| Crystal | Symmetry | observed | Functional | Remark | Result |
|---|---|---|---|---|---|
| trigonal K$_{3}$NaRu$_{2}$O$_{8}$ | P$\bar{3}$m1, #164 | - | DFT (r2SCAN) | - | largest atomic moment 0.78 μB; magnetisation 0.00 T; lead of parallel spins over the best other order -6 meV per magnetic atom |
| manganocolumbite (manganese(II) niobate) | - | - | DFT (r2SCAN) | - | largest atomic moment 4.11 μB; magnetisation 0.00 T; lead of parallel spins over the best other order -3 meV per magnetic atom |
| YCr2Si2C | P4/mmm | - | DFT (r2SCAN) | - | largest atomic moment 1.35 μB; magnetisation 0.00 T; size of the spin polarisation at Fermi level 0.00 %; lead of parallel spins over the best other order -18 meV per magnetic atom |
| monoclinic Li$_{4}$Ni$_{3}$Ti$_{3}$Sb$_{2}$O$_{16}$ | Cm, #8 | - | r2SCAN+U | - | largest atomic moment 1.67 μB; magnetisation 0.00 T; lead of parallel spins over the best other order -4 meV per magnetic atom |
| trigonal FeCo$_{4}$Ga | P3m1, #156 | - | DFT (r2SCAN) | - | largest atomic moment 3.00 μB; magnetisation 1.67 T; size of the spin polarisation at Fermi level 58 %; lead of parallel spins over the best other order 82.7 meV per magnetic atom |
| perovskite CdVO$_{3}$ | Pnma, #62 | - | DFT (r2SCAN) | the magnetic order is undecided | largest atomic moment 0.83 μB; magnetisation 0.22 T; size of the spin polarisation at Fermi level 100 %; lead of parallel spins over the best other order 2 meV per magnetic atom |
| hexagonal Co$_{2}$P (dicobalt phosphide) | P$\bar{6}$, #174 | - | DFT (r2SCAN) | - | largest atomic moment 1.22 μB; magnetisation 0.00 T; size of the spin polarisation at Fermi level 0.00 % |
| La3GdO | Pm-3m | - | DFT (r2SCAN) | - | largest atomic moment 7.86 μB; magnetisation 0.00 T; size of the spin polarisation at Fermi level 0.00 %; lead of parallel spins over the best other order -133 meV per magnetic atom |
| SrReO4 | Pbcn | - | DFT (r2SCAN) | the magnetic order is undecided | largest atomic moment 0.38 μB; magnetisation 0.13 T; lead of parallel spins over the best other order -1 meV per magnetic atom |
| orthorhombic Sc$_{3}$As$_{2}$ | Pnma, #62 | - | DFT (r2SCAN) | the magnetic order is undecided | largest atomic moment 0.17 μB; magnetisation 0.09 T; size of the spin polarisation at Fermi level 4 %; lead of parallel spins over the best other order 3 meV per magnetic atom |
| IrVO5 | C2/c | - | r2SCAN+U | - | largest atomic moment 0.29 μB; magnetisation 0.00 T; size of the spin polarisation at Fermi level 0.00 %; lead of parallel spins over the best other order -4 meV per magnetic atom |
| rhombohedral MnGa | R$\bar{3}$m, #166 | MnGa (L1_0, P4/mmm): saturation magnetisation 0.78 T | DFT (r2SCAN) | - | largest atomic moment 3.48 μB; magnetisation 0.00 T; size of the spin polarisation at Fermi level 0.00 %; lead of parallel spins over the best other order -62 meV per magnetic atom |
| cubic Ti$_{6}$ZnSn | Pm$\bar{3}$, #200 | - | DFT (r2SCAN) | - | largest atomic moment 0.55 μB; magnetisation 0.00 T; size of the spin polarisation at Fermi level 0.00 %; lead of parallel spins over the best other order -10 meV per magnetic atom |
| rhombohedral V$_{5}$Cr$_{4}$Ru | R$\bar{3}$m, #166 | - | DFT (r2SCAN) | - | largest atomic moment 1.73 μB; magnetisation 0.16 T; size of the spin polarisation at Fermi level 60 % |
| rhombohedral Zr$_{2}$MnFe$_{3}$ | R$\bar{3}$m, #166 | - | DFT (r2SCAN) | - | largest atomic moment 2.88 μB; magnetisation 0.91 T; size of the spin polarisation at Fermi level 14 %; lead of parallel spins over the best other order 88 meV per magnetic atom |
| tetragonal K$_{3}$MgCo$_{2}$F$_{9}$ | P4/mmm, #123 | - | r2SCAN+U | - | largest atomic moment 2.62 μB; magnetisation 0.00 T; lead of parallel spins over the best other order -44 meV per magnetic atom |